TiWRu2 [P4/mmm, tetragonal], -4.5% isotropic strain within the (001) plane; r2SCAN; density of states within about 0.2 eV of the Fermi level 0.612 states/eV per atom; mean Fermi velocity 5.600 10⁵ m/s; energy relative to the unstrained cell 73.24 meV/atom; mean in-plane stress, positive in tension -17.33 GPa
W3Ge2Si4 [Cm, monoclinic], (001) plane strained biaxially by +2.25%, remaining dimensions unchanged; PBE; density of states within about 0.2 eV of the Fermi level 0.192 states/eV per atom; energy relative to the unstrained cell 21.35 meV/atom; mean in-plane stress, positive in tension 10.13 GPa